Calculations on BaAu6In4 in P-6 with DFT-r2SCAN yield a computed electronic band gap Eg with SOC included of 0.00 eV. Calculations on Gd3ZnO in Pm-3m with DFT-r2SCAN yield a d ln M/d ln V of 0.10 and a hydrostatic bulk modulus of 79.2 GPa. Calculations on Ir3Bi2S2 in C2/m with DFT-r2SCAN yield an Ir 5d PDOS per atom integrated over occupied states of 7.9, a normalized first moment of the occupied Ir 5d projected density of states about EF of -3.41 eV, a Bi 6s PDOS per atom integrated over occupied states of 1.9, a normalized first moment of the occupied Bi 6s projected density of states about EF of -11.40 eV, a Bi 6p PDOS per atom integrated over occupied states of 2.8 and a normalized first moment of the occupied Bi 6p projected density of states about EF of -4.06 eV. With DFT-r2SCAN, we obtain for Co5Zn in C2/m an electric field gradient Vzz at Zn of 1.85 ×10²¹ V/m², a ηQ(Zn) of 0.42, a magnitude of e²qQ/h at the Zn site of 5.45 MHz and a highest ν_NQR(Zn) of 1.58 MHz.